With r2SCAN, we obtain for BiBe31InTe31 in R3m a net magnetic moment μ of 0.0 μB/atom. Calculations on a (010)-oriented surface of Ga$_{2}$Te$_{2}$S in Cc with r²SCAN+rVV10 yield a VBM depth below vacuum of 5.6 eV. Calculations on Mg8Te7S in P-43m with r²SCAN+rVV10 yield a net magnetic moment μ of 0.0 μB/atom. Calculations on a (301)-oriented surface of Ni$_{8}$Pt in I4/mmm with RPBE yield a H adsorption energy (RPBE) of -0.41 eV, an O adsorption energy (RPBE) of 0.30 eV and a difference in energy of adsorption (H minus O) at the GGA-RPBE level of -0.71 eV. With r2SCAN, we obtain for Zr$_{2}$Sn in P$\bar{6}$2m an incompressibility of 112 GPa. Calculations on CsZr$_{4}$N$_{5}$ in R$\bar{3}$m with PBEsol yield an incompressibility of 167 GPa. With r2SCAN, we obtain for Zr$_{3}$Ge$_{2}$O$_{10}$ in I4$_{1}$/a a modulus of rigidity of 83 GPa and a Young's modulus of elasticity of 220 GPa. Calculations on Ti3ZnGa6Al2 in P4/mmm with r2SCAN yield an incompressibility of 113 GPa.